Computed values

Q: What does r2SCAN+rVV10 give for a La-for-Sr substitution in Sr<sub>2</sub>CaZn<sub>3</sub>Sn<sub>4</sub> (C222, #21) (1 in 6) (remark: doubtful: it includes the strain energy of another functional's geometry)?
A: The substitution energy is -0.31 eV.

Task: estimate the r²SCAN result for the (101) surface of HfTa2Ge2 (P4/mbm) (12.5 Å film).
Answer: density of states within about 0.2 eV of the Fermi level 0.411 states/eV per atom

Task: estimate the GGA-PBEsol result for a neutral Ni-site vacancy in ScNiGa<sub>5</sub> (P4/mmm, #123) (28-atom cell).
Answer: density of states within about 0.4 eV of the Fermi level 0.366 states/eV per atom

Q: What does GGA-PBEsol give for Sr<sub>2</sub>Pt<sub>4</sub>NiGa<sub>3</sub> (P-4m2, #115)?
A: The lattice constant a is 4.164 Å and the lattice constant c is 10.72 Å.

Q: What does GGA-PBEsol give for VNiGa (I4mm, #107)?
A: The calculated band gap is 0.00 eV.

Q: What does HSE give for a neutral O self-interstitial in CaGa<sub>2</sub>As<sub>2</sub>O<sub>7</sub> (R32, #155) (36-atom cell)?
A: The calculated widest gap near the Fermi level is 5.052 eV and the calculated gap between filled and empty levels is 5.052 eV.

Q: What does SOGGA give for a Ti-for-Sc substitution (site 3 of 3) in Sc<sub>5</sub>ZrRu<sub>6</sub> (C2/m, #12) (1 in 10)?
A: The density of states within about 0.4 eV of the Fermi level is 0.823 states/eV per atom.

Q: What does rVV10 give for the P_Se defect (site 2 of 3) in triclinic Re2SSe3 (No. 2) (sublattice concentration 1/18) (remark: doubtful)?
A: The calculated widest gap near the Fermi level is 0.273 eV.